Simulation summary

When a kink in the A-type step on the (111) surface of cubic Cu (copper) in Fm-3m (calculated on vicinal (659) with 8.3 Å wide terraces and a kink–kink distance of 8.8 Å, no reconstruction) is calculated with LDA on rescaled PBEsol geometries (remark: the same calculation in r2SCAN+rVV10 missed its lab check), the energy cost of forming a single kink is 153 meV, the inverse linear density of thermal kinks estimated at 25 °C with no kink–kink interaction is 49 nm, the inverse linear density of thermal kinks estimated at 200 °C with no kink–kink interaction is 5.7 nm and the inverse linear density of thermal kinks estimated at 400 °C with no kink–kink interaction is 2.0 nm.